{"compound": "monoclinic WGeSi₂O₈", "space_group": "No. 12", "system": "uniaxial strain ε = +0.5% along [010]", "method": "DFT (PBEsol)", "E(ε) − E(0) [meV atom⁻¹]": 0.246, "uniaxial normal stress (compression negative) [GPa]": 2.019}
{"compound": "cuprite (Cu₂O)", "system": "biaxial ε∥ = +2%, (111) plane", "method": "PBE+D3(BJ)", "remark": "doubtful: it includes the strain energy of another functional's geometry", "E(ε) − E(0) [meV atom⁻¹]": 1.575}
{"compound": "orthorhombic Ta₂WMoAl₁₂", "space_group": "No. 47", "system": "+1.5% [001]/[010] shear strain", "method": "PET-OMAD-S (machine-learned potential)", "E(ε) − E(0) [meV atom⁻¹]": 0.960, "shear stress σs [GPa]": 1.357}
{"compound": "HfZrSe₂Te₂", "system": "2D sheet, -1.5% in-plane biaxial strain", "method": "CHGNet 0.3.0 (machine-learned potential)", "E(ε) − E(0) [meV atom⁻¹]": 1.627, "mean in-plane 2D stress (positive = tensile) [N/m]": -0.400}
{"compound": "zinc-blende AlP", "space_group": "No. 216", "system": "biaxial ε∥ = +1%, (110) plane", "method": "DFT (PBEsol)", "E(ε) − E(0) [meV atom⁻¹]": 2.157, "mean in-plane stress σ∥ (positive = tensile) [GPa]": 1.726}
{"compound": "orthorhombic ZrSi₂O₆", "space_group": "No. 21", "system": "(001) plane strained biaxially by +3.6%, remaining dimensions unchanged", "method": "rigid-ion Morse (force field)", "E(ε) − E(0) [meV atom⁻¹]": 30.91, "mean in-plane stress σ∥ (positive = tensile) [GPa]": 7.373}
{"compound": "cubic Tl₂AgTiF₆", "space_group": "No. 225", "system": "biaxial ε∥ = +1.5%, (001) plane", "method": "PET-OMat-S (machine-learned potential)", "E(ε) − E(0) [meV atom⁻¹]": 1.073, "mean in-plane stress σ∥ (positive = tensile) [GPa]": 0.607}
{"compound": "Cd₂PCl", "system": "2D sheet, uniaxially strained in-plane by +2.4%, normal to a shortest lattice vector", "method": "DFT (PBE)", "E(ε) − E(0) [meV atom⁻¹]": 1.617, "σ2D (uniaxial, tensile positive) [N/m]": 0.655}